We ran r2SCAN+rVV10 on Ga at the Bi position in rhombohedral dibismuth tritelluride and found that its QTAIM charge of the Ga atom with the defect in the 0 charge state is 0.67 e and its QTAIM charge of the Ga atom with the defect in the -2 charge state is 0.38 e.

When Ga on Si's site in Si2CN4 (Aea2) is calculated with r2SCAN, the QTAIM charge of the Ga atom with the defect in the -1 charge state is 1.81 e.

We ran r2SCAN+rVV10 on a top Ga atom (originally bonded to 5 F) carrying 1 OCH3 (the surface has 1 F fewer) on GaF3(01-12) at its fivefold site (2.01 nm² cell) and found that its atomic charge of Ga from Bader analysis is 2.18 e, its total Bader charge of the ligands is -0.58 e, its Ga atom outward displacement is 0.00 angstrom, its minimum Ga-surface bond length is 1.83 angstrom and its residual coordination number of the Ga atom to the surface is 4.

We ran r2SCAN on Ga at the Ta position in ferroelectric lithium metatantalate (R3c) and found that its QTAIM charge of the Ga atom with the defect in the +4 charge state is 1.97 e, its QTAIM charge of the Ga atom with the defect in the +3 charge state is 1.97 e and its QTAIM charge of the Ga atom with the defect in the -2 charge state is 2.05 e.

When Ga at the Cu position in Cu₂O (red copper oxide) (Pn3̄m) is calculated with r2SCAN, the QTAIM charge of the Ga atom with the defect in the +2 charge state is 1.15 e, the QTAIM charge of the Ga atom with the defect in the +1 charge state is 0.98 e and the QTAIM charge of the Ga atom with the defect in the 0 charge state is 0.74 e.

When Ga at the Ge position in ordered Ge₀.₂₅Si₀.₇₅ (P4̄m2) (an ordered alloy) is calculated with r2SCAN (remark: may be far off, from a poor partition), the QTAIM charge of the Ga atom with the defect in the -1 charge state is 0.18 e.

We ran r2SCAN+rVV10 on a top Ga atom (originally bonded to 3 F and 2 O) carrying 1 NH3 on fluorinated β-Ga₂O₃(010) with 11.6 F/nm² (1.37 nm² cell) (remark: the surface is metastable, as it has a lower form) and found that its atomic charge of Ga from Bader analysis is 2.03 e, its total Bader charge of the ligands is 0.23 e, its Ga atom outward displacement is 0.13 angstrom, its minimum Ga-surface bond length is 1.85 angstrom and its residual coordination number of the Ga atom to the surface is 4.

When Ga at the Mo position in 2H-molybdenum(IV) selenide is calculated with r2SCAN+rVV10, the QTAIM charge of the Ga atom with the defect in the -1 charge state is 1.06 e, the QTAIM charge of the Ga atom with the defect in the -2 charge state is 1.09 e and the QTAIM charge of the Ga atom with the defect in the -3 charge state is 1.08 e.

We ran r2SCAN+rVV10 on the reaction Ga (adatom) + Al (top layer) → Ga (top layer) + Al (adatom) (incorporation of an adatom) on clean (101̄0) surface of AlN (1.23 nm² cell) and found that its Bader charge of the Ga atom (as an adatom) is 0.19 e and its Bader charge of the Ga atom (in the top layer) is 0.95 e.

When Ga at the Mo position in 2H-moly disulfide (P6₃/mmc) is calculated with r2SCAN+rVV10, the QTAIM charge of the Ga atom with the defect in the 0 charge state is 1.30 e, the QTAIM charge of the Ga atom with the defect in the -2 charge state is 1.32 e and the QTAIM charge of the Ga atom with the defect in the -3 charge state is 1.33 e.

We ran r2SCAN on Ga at the Nb position in trigonal lithium metaniobate and found that its QTAIM charge of the Ga atom with the defect in the +4 charge state is 1.96 e, its QTAIM charge of the Ga atom with the defect in the +3 charge state is 1.99 e, its QTAIM charge of the Ga atom with the defect in the +2 charge state is 2.03 e and its QTAIM charge of the Ga atom with the defect in the -2 charge state is 2.04 e.

We ran r2SCAN on Ga at the Al position in Al₇BN₈ (Cm) (an ordered alloy, on the 4b site with 4 N neighbours at a mean 1.90 Å) (remark: this charge state isn't settled; may be far off, from a poor partition) and found that its QTAIM charge of the Ga atom with the defect in the -2 charge state is 1.63 e.

When Ga at the Ti position in tetragonal lead(II) titanate (P4mm) is calculated with r2SCAN (remark: this charge state isn't settled), the QTAIM charge of the Ga atom with the defect in the +1 charge state is 1.99 e.

We ran r2SCAN on Ga on Zn's site in zinc-blende ZnSe (F-43m) and found that its QTAIM charge of the Ga atom with the defect in the +1 charge state is 1.12 e.

When a top Ga atom (originally bonded to 3 N and 2 Cl) carrying 1 hfac (the surface has 1 Cl fewer) on GaN(0001), with three Cl for every four top Ga atoms (1.05 nm² cell) is calculated with r2SCAN+rVV10 (remark: the polar slab has an unscreened field), the atomic charge of Ga from Bader analysis is 1.78 e, the total Bader charge of the ligands is -0.77 e, the Ga atom outward displacement is -0.08 angstrom, the minimum Ga-surface bond length is 1.93 angstrom and the residual coordination number of the Ga atom to the surface is 3.

When Ga at the As position in As₂Se₃ (diarsenic triselenide) (C2/m) (on the 4i site with 6 Se neighbours at a mean 2.68 Å) is calculated with r2SCAN+rVV10, the QTAIM charge of the Ga atom with the defect in the 0 charge state is 1.14 e and the QTAIM charge of the Ga atom with the defect in the -2 charge state is 1.05 e.

We ran r2SCAN on Ga at the Si position in β-carborundum and found that its QTAIM charge of the Ga atom with the defect in the -1 charge state is 1.31 e.

When Ga at the Si position in α-trisilicon tetranitride (on the 6c site with 4 N neighbours at a mean 1.73 Å) is calculated with r2SCAN, the QTAIM charge of the Ga atom with the defect in the -1 charge state is 1.77 e.